When SnTaTiSe6 (P3m1, no. 156) (constrained to the HfTaSnSe6 lattice) is calculated with vdW-DF-cx, the density of electronic states g(E) within roughly 0.2 eV on either side of the Fermi level is 0.374 states/eV per atom.

When GaIrV (I4mm, no. 107) is calculated with DFT (r2SCAN), the density of electronic states g(E) within roughly 0.2 eV on either side of the Fermi level is 0.715 states/eV per atom, the avg. Fermi velocity vF is 3.197 10⁵ m/s, the ħω_p (directional average) is 4.260 eV, the free-carrier plasma energy in the ab plane is 3.622 eV, the intraband plasma frequency ωp (E ∥ c) is 5.310 eV and the (ρλ)_avg over directions is 10.99 10⁻¹⁶ Ω m².

We ran DFT-PBEsol on Ti5Rh4Pt (P4/mmm, no. 123) and found that its density of electronic states g(E) within roughly 0.2 eV on either side of the Fermi level is 1.185 states/eV per atom.

We ran r²SCAN+SOC on CaMgAu2 (P4/mmm) (+1.2% shear strain between [100] and [001]) and found that its density of electronic states g(E) within roughly 0.2 eV on either side of the Fermi level is 0.357 states/eV per atom, its avg. Fermi velocity vF is 8.726 10⁵ m/s, its total energy per atom referenced to zero strain is 0.289 meV atom⁻¹ and its τ is 0.378 GPa.

When AlNi3Ti2 (P4/mmm, no. 123) (constrained to the Ti2Ru3Al lattice) is calculated with PBEsol+SOC, the density of electronic states g(E) within roughly 0.2 eV on either side of the Fermi level is 1.143 states/eV per atom.

We ran r²SCAN+SOC on AlZr4C2As (P-6m2, no. 187) (constrained to the Zr4SnC2As lattice) and found that its density of electronic states g(E) within roughly 0.2 eV on either side of the Fermi level is 0.437 states/eV per atom.

When PtGeSi (F-43m) is calculated with hybrid DFT (HSE06), the density of electronic states g(E) within roughly 0.2 eV on either side of the Fermi level is 0.317 states/eV per atom and the avg. Fermi velocity vF is 10.95 10⁵ m/s.

When SnInSb (P6_3mc, no. 186) (-2.4% axial strain in the [0001] direction) is calculated with DFT (r2SCAN) (remark: doubtful), the density of electronic states g(E) within roughly 0.2 eV on either side of the Fermi level is 0.359 states/eV per atom.

We ran DFT (r2SCAN) on Pb2Pt2Pd (R-3m, no. 166) and found that its density of electronic states g(E) within roughly 0.2 eV on either side of the Fermi level is 0.526 states/eV per atom.

We ran DFT-PBEsol on Ga4AlPSb4 (R3m) and found that its density of electronic states g(E) within roughly 0.2 eV on either side of the Fermi level is 0.039 states/eV per atom.

When Ga2CuRu (P4/mmm, no. 123) is calculated with MS1, the density of electronic states g(E) within roughly 0.2 eV on either side of the Fermi level is 0.431 states/eV per atom.

When CaAg4P2 (Cmmm) (-0.8% biaxial strain in the (001) plane) is calculated with r²SCAN+D3(BJ)-ATM, the density of electronic states g(E) within roughly 0.2 eV on either side of the Fermi level is 0.233 states/eV per atom, the total energy per atom referenced to zero strain is 0.994 meV atom⁻¹ and the mean in-plane normal stress in the tension-positive convention is -1.105 GPa.

When L12 Pd3Pt is calculated with DFT-PBEsol, the density of electronic states g(E) within roughly 0.2 eV on either side of the Fermi level is 1.871 states/eV per atom.

We ran hybrid DFT (HSE06) on Ga5Sr (P6/mmm, no. 191) and found that its density of electronic states g(E) within roughly 0.2 eV on either side of the Fermi level is 0.404 states/eV per atom.

When Ti2RhN (R-3m) is calculated with rev-vdW-DF2, the density of electronic states g(E) within roughly 0.2 eV on either side of the Fermi level is 0.816 states/eV per atom and the avg. Fermi velocity vF is 2.959 10⁵ m/s.

When Ni2Co3Ru (P3m1, no. 156) is calculated with DFT (r2SCAN), the density of electronic states g(E) within roughly 0.2 eV on either side of the Fermi level is 0.861 states/eV per atom, the electron spin polarization in an energy window around EF is -33.50 % and the max. atomic spin moment ms is 1.956 μ_B.